DFT results

Task: estimate the PBEsol result for the (100) surface of CsCl-type CuBe.
Answer: surface energy σ 2.19 J/m^2

Task: estimate the r2SCAN result for the (312) surface of Mg₂SnGeSb₄ (I-4, no. 82).
Answer: surface energy σ 0.57 J/m^2

Task: estimate the r2SCAN result for the (101) surface of Cu₄B₄TeSe₇ (P2, no. 3).
Answer: surface energy σ 0.52 J/m^2

Q: What does r2SCAN give for the (0001) surface of Al4Si4C7 (R-3m)?
A: The surface energy σ is 1.07 J/m^2.

Q: What does r2SCAN give for the (010) surface of Ra₂GeO₄ (Pnma, no. 62)?
A: The surface energy σ is 0.71 J/m^2.

Q: What does r2SCAN give for the (100) surface of Rb₄SnO₄ (I4₁/acd, no. 142)?
A: The surface energy σ is 0.08 J/m^2.

Q: What does r2SCAN give for the (110) surface of La₂MgO₄ (P4₂/ncm, no. 138)?
A: The surface energy σ is 1.20 J/m^2.

Task: estimate the r2SCAN result for the (0001) surface of W₃Be₄C₅ (P-6m2, no. 187).
Answer: surface energy σ 1.51 J/m^2